Calculated properties

- rhombohedral LaGaO3 in R-3c: r2SCAN (remark: doubtful) hole mass (harmonic mean over directions) 1.309 m_e
- CsMgP3Zn3 in Pmm2: r2SCAN hole mass (harmonic mean over directions) 0.450 m_e
- Ga2MnO4 in Fd-3m: BEEF-vdW (remark: not the ground state; doubtful) hole mass (harmonic mean over directions) 0.915 m_e
- Ag2BaSe2SiTe2 in Fmm2: PBEsol+SOC (remark: doubtful: the gap is so narrow that the bands may be inverted) hole mass (harmonic mean over directions) 0.396 m_e
- KLi2Sb2Sc in C2/m: r2SCAN hole mass (harmonic mean over directions) 0.379 m_e
- Cd2PoSe in I-42d: r2SCAN hole mass (harmonic mean over directions) 0.084 m_e, shear modulus (Hill average) 13.20 GPa, Young's modulus (Hill average) 35.88 GPa, elastic constant C11 52.88 GPa, elastic constant C12 37.10 GPa, elastic constant C13 37.47 GPa
- BrCs2F2I3 in I4mm: HISS hole mass (harmonic mean over directions) 1.541 m_e
- AsN4O4Sb3 in P1: HSE06 hole mass (harmonic mean over directions) 2.332 m_e